{"compound": "hydroxyl-covered monoclinic ZrO2(-111) with a bridging OH density of 4.5 × 10¹⁴ cm⁻²", "system": "surface O atom (bonded to H and Zr, and to Zr of the adsorbate; 0.2 Å above the adsorbate-free surface's top heavy atom) beside intact adsorbed Zr(NMe2)4, coverage 0.75 per nm²", "method": "r2SCAN on r2SCAN+rVV10 geometries", "remark": "a bond of the surface opens", "ground-state Bader charge of O [e]": -1.33, "final-state Bader charge of O, including the core-hole charge [e]": -0.85}
{"compound": "corundum (aluminum oxide)", "system": "Mg_Al–Zn_Al pair, charge +1, spin 3/2, about C1 symmetry, nucleus: Mg with 6 O at 1.93 to 2.33 Å, part of the defect, 2.33 Å from the atom with the most spin", "method": "HSE06 hybrid DFT", "remark": "the isotropic part lacks core polarization", "²⁵Mg A-tensor eigenvalue closest to zero [MHz]": 0.59, "magnesium-25 hyperfine interaction along the principal axis of second-strongest coupling [MHz]": 1.31, "²⁵Mg HFC principal component Aii (largest in magnitude) [MHz]": 1.34}
{"compound": "β-Ga2O3", "space_group": "C2/m", "system": "Br on O's site, charge +2, spin 1/2, on the O site with 3 Ga at a mean 1.91 Å, about C1 symmetry, nucleus: Ga with 4 O at 1.80 to 1.93 Å, 1.93 Å from the atom with the most spin", "method": "HSE06 hybrid DFT", "remark": "this charge is never the stable one", "⁶⁹Ga quadrupole coupling constant [MHz]": 31.2, "quadrupolar asymmetry parameter ηQ": 0.63, "∫(ρ↑ − ρ↓) dV over the atom's Voronoi cell [electrons]": -0.007, "s-orbital spin population in the atom's PAW sphere [electrons]": -0.003, "l = 1 component of the spin population in the atom's PAW sphere [electrons]": -0.007}
{"compound": "non-crystalline MgAl2O4", "system": "reaction Mg-O + HF → Mg-F + H-O of one molecule with one Mg-O bond, at one 2.01 Å bond picked for a low transition state, with the attacked Mg bonded to 5 O, and the leaving O to 2 Al and 1 Mg at angles of 98° and 151° to the bond", "method": "PBE0-D3(BJ) on r2SCAN+rVV10 geometries", "remark": "not checked against measurements; a learned potential made the glass; other bonds change too; the search is unsure in glasses with a metal", "ΔE(free molecule + empty glass → pre-reaction complex) [eV]": -0.48}
{"compound": "cubic indium(III) phosphide", "space_group": "F-43m, #216", "system": "P_In–P_In pair, charge +2, Cs symmetry, local vibrational mode: the 6th highest of 12 found about its light atoms, mostly of atoms other than the defect's P and P, in a phonon gap", "method": "r2SCAN meta-GGA", "remark": "the defect has a further local mode, which wasn't calculated; further local modes may be missing; may depend on the cell's size and k-points", "fractional contribution to the mode's kinetic energy from one P neighbor 2.25 Å from the defect P (top contributor of 2 such neighbors)": 0.30, "fractional contribution to the mode's kinetic energy from one P neighbor 2.29 Å from the defect P (top contributor of 2 such neighbors)": 0.22, "fraction of the mode's kinetic energy on a P atom 2.29 Å from the defect P (smaller fraction of 2 such atoms)": 0.17, "fraction of the mode's kinetic energy on a P atom 2.25 Å from the defect P (smaller fraction of 2 such atoms)": 0.06, "fractional contribution to the mode's kinetic energy from one P neighbor 2.28 Å from the defect P (top contributor of 2 such neighbors)": 0.05, "fraction of the mode's kinetic energy on a P atom 2.28 Å from the defect P (smaller fraction of 2 such atoms)": 0.05}
{"compound": "m-hafnia", "system": "W_Hf–V_Hf pair, charge -3, spin 1/2, about C1 symmetry, nucleus: W with 7 O at 1.81 to 2.31 Å, part of the defect and with the most spin", "method": "PBEsol on HSE06 geometries", "∫(ρ↑ − ρ↓) dV over the atom's Voronoi cell [electrons]": 0.646}
{"compound": "otherwise H-passivated Ge(001)-2×1 surface", "system": "reaction Ga(C2H5)2* → GaH(C2H5)* + C2H4(g) (β-hydride elimination; the group's β H atom goes to the Ga atom that bore the alkyl) at the two atoms of one dimer (Ge-Ga(C2H5)2 and Ge-H), 2.56 nm² cell", "method": "transition-state theory on ωB97M-V//r2SCAN+rVV10 with a CCSD(T) cluster correction", "remark": "not checked against measurements", "decadic logarithm of the kinetic constant for passing over the barrier, k in s⁻¹, at 300 °C": 0.2, "decadic logarithm of the kinetic constant for passing over the barrier, k in s⁻¹, at 400 °C": 2.1, "decadic logarithm of the kinetic constant for passing over the barrier, k in s⁻¹, at 500 °C": 3.5}
{"compound": "Si (silicon)", "space_group": "Fd-3m, #227", "system": "V interstitial at the perfect 60° dislocation, Burgers vector 1/2⟨110⟩, line along ⟨110⟩, glide plane (111), core structure: glide set, with a 5/7 ring and its core atoms paired along the line, one defect per 15.4 Å of line", "method": "r2SCAN meta-GGA", "shortest interatomic distance from V in the bulk crystal (charge state +1) [angstrom]": 2.47, "Lowdin charge of V, bulk defect in charge state +1 [e]": 0.61, "Hirshfeld μ(V), bulk site, charge state +1 [μ_B]": 2.41}
{"compound": "CH3CH2I(ads) → CH2CH2I(ads) + H(ads) on Ru(0001) at a CO precoverage of 9.8 nm⁻²", "system": "1.02 nm² cell", "method": "RPBE//rev-vdW-DF2", "remark": "only an estimate, as no saddle converged; further bonds break past the saddle; the reactant is unbound in this method, so this means little", "activation energy from the adsorbed reactant [eV]": 1.79}
{"compound": "alpha-gallium(III) nitride", "system": "Li_Ga–P_N pair, charge +1, spin 1/2, about C1 symmetry, nucleus: Ga with 4 N at 1.92 to 2.00 Å, 3.03 Å from the atom with the most spin", "method": "DD-PBE0 on HSE06 geometries", "remark": "this charge is never the stable one; the isotropic part lacks core polarization", "⁶⁹Ga isotropic hyperfine coupling [MHz]": 11.7, "⁶⁹Ga anisotropic hyperfine parameter b (A∥ = a + 2b) [MHz]": 1.28}
{"compound": "rutile titania", "space_group": "P42/mnm, #136", "system": "F_O–Mg_Ti pair, charge 0, spin 1/2, about C1 symmetry, nucleus: Ti with 5 O at 1.81 to 2.06 Å and 1 F at 2.09 Å, 2.06 Å from the atom with the most spin", "method": "r2SCAN on HSE06 geometries", "remark": "this charge is never the stable one; in a test radical the isotropic part was over 25% off the all-electron value", "⁴⁷Ti Fermi contact term a_iso [MHz]": 5.20, "⁴⁷Ti anisotropic hyperfine coupling b (A∥ = a + 2b) [MHz]": -0.26}
{"compound": "MgZn7Se8", "space_group": "F-43m", "system": "Sr on Mg's site, an ordered alloy", "method": "r2SCAN with HSE06 band edges", "only stable charge state [e]": 0.00}